With r2SCAN+rVV10, we obtain for MoO2Cl2 adsorbed on bare Co(0001) (0.84 nm² cell) a nearest-neighbor distance from the molecule's Mo to surface Co of 2.36 Å, a nearest-neighbor distance from the molecule's O to surface Co of 1.97 Å, a nearest-neighbor distance from the molecule's Cl to surface Co of 2.37 Å, a maximum adsorption-induced Mo–Cl bond stretching in the molecule of 18 % and a net Bader charge on the adsorbed molecule of -1.24 e.